Computed values

free-standing (011) slab of monoclinic (P21/c) ZrO₂ with 8 cation layers, each surface carrying 1 added HF per 38 Å² by one-shot HSE06 on r2SCAN+rVV10 orbitals and geometries (remark: not checked against measurements) → surface energy σ (mean of both faces, relative to the crystal and free HF at 0 K) 0.34 J/m², excess energy over the bulk monoclinic (P21/c) polymorph and free HF molecules at 0 K 101.6 meV per cation, ΔE per adsorbed HF with respect to the clean film (negative when adsorption is favored) -2.706 eV
free-standing (111) slab of monoclinic (P21/c) HfO₂ with 3 cation layers, clean slab with optimized in-plane lattice vectors, areas as cleaved by PBEsol on r2SCAN+rVV10 geometries (remark: not checked against measurements) → surface energy σ (mean of both faces) 1.29 J/m², energy above the bulk monoclinic (P21/c) polymorph 651.2 meV per cation, abs. face-to-face vacuum-level offset 0.00 eV
substrate-free Hf₀.₅Zr₀.₅O₂ film with a thickness of 6 cation layers, cut parallel to the (100) plane of the polar Pca21 crystal, [001] polar axis, layer-by-layer Hf/Zr ordering, biaxial strain ε = +3%, adsorbate-free by r2SCAN on r2SCAN+rVV10 geometries (remark: not checked against measurements; it may have no barrier to the lower form; only metastable) → surface energy σ (mean of both faces, relative to the equally strained crystal) 1.81 J/m², formation energy from unstrained monoclinic (P21/c) bulk 634.9 meV per cation, E_vac(P+ face) − E_vac(P− face) 0.48 eV
WAl₅ (space group P6₃22), (101̄1) slab, outer planes as cut: W/Al/W/Al at depths of 0.0/0.3/0.6/0.9 Å by optB88-vdW//rev-vdW-DF2 (remark: not checked against measurements) → surface energy σ (at mid-range chemical potentials) 2.73 J/m²